Calculated properties

Mg2TaIr3 (Cmmm); r2SCAN meta-GGA; g(E$_{F}$) 0.17 per eV per atom
LaRh$_{2}$Sn$_{2}$ (I4/mmm); r2SCAN meta-GGA; principal EFG component V$_{zz}$ at the La site -5.25 ×10²¹ V/m²; asymmetry parameter of the electric field gradient at La 0.00; size of the La NMR quadrupolar coupling C$_{Q}$ 26.1 MHz; maximum lanthanum nuclear quadrupole resonance (NQR) frequency 5.60 MHz; principal EFG component V$_{zz}$ at the Rh site -3.49 ×10²¹ V/m²; asymmetry parameter of the electric field gradient at Rh 0.00